{"compound": "(100)-oriented In3Sn surface", "space_group": "I4/mmm, no. 139", "system": "9.4-Å-thick slab", "method": "optPBE-vdW", "remark": "doubtful: it includes the strain energy of another functional's geometry", "surface energy [J/m²]": 0.4}
{"compound": "LaTlSeTe", "space_group": "R3m", "method": "PET-MAD-S 1.6 (machine-learned potential)", "volume [Å³ per atom]": 36}
{"compound": "(100)-oriented HfPd2Cu surface", "space_group": "I4/mmm, no. 139", "system": "5.9-Å-thick slab", "method": "hybrid DFT (HSE06)", "density of states within about 0.2 eV of the Fermi level [states/eV per atom]": 0.732}
{"compound": "In3Se2S", "space_group": "C2/m, no. 12", "method": "r2SCAN+rVV10", "calculated widest gap near the Fermi level [eV]": 1.465, "calculated gap between filled and empty levels [eV]": 1.465}
{"compound": "AlOCl (aluminum chloride oxide)", "space_group": "Pca21, no. 29", "system": "2D form, 2-layer slab", "method": "HSE06+D3", "mean electron mass [electron masses]": 0.47}
{"compound": "MoSiC2", "space_group": "R3m", "system": "(11-20) surface, 6.2 Å film", "method": "DFT (r2SCAN)", "density of states within about 0.2 eV of the Fermi level [states/eV per atom]": 0.237}
{"compound": "TiPt5P", "space_group": "P4/mmm, no. 123", "system": "neutral Ti antisite on the P site (TiP), 28-atom cell, μ_i = μ_i(pure element)", "method": "MACE-MPA-0 (machine-learned potential)", "defect formation energy [eV]": -0.3}
{"compound": "TiMnTe4", "space_group": "P-3m1, no. 164", "system": "Sn at the Ti position (SnTi), on 1 of 4 sublattice sites", "method": "HSEsol", "remark": "doubtful", "net spin moment of the cell [μB]": 13.49}
{"compound": "(100)-oriented UPb2 surface", "space_group": "Cmmm, no. 65", "system": "9.0-Å-thick slab", "method": "DFT (r2SCAN)", "net moment [μB per atom]": 0.5}
{"compound": "MgTaNi2", "space_group": "P4/mmm", "method": "DFT (r2SCAN)", "lattice constant a [Å]": 3.083, "lattice constant c [Å]": 6.230, "density [g/cm³]": 9.048, "mean distance to the nearest neighbour [Å]": 2.617, "shortest distance between two atoms [Å]": 2.548}
{"compound": "CoTeBr", "space_group": "R3m, no. 160", "method": "hybrid DFT (HSE06)", "calculated band gap [eV]": 1.5}
{"compound": "(110)-oriented FrCdI3 surface", "space_group": "C2/m, no. 12", "system": "17.4-Å-thick slab", "method": "DFT-PBEsol", "electron affinity [eV]": 3.1}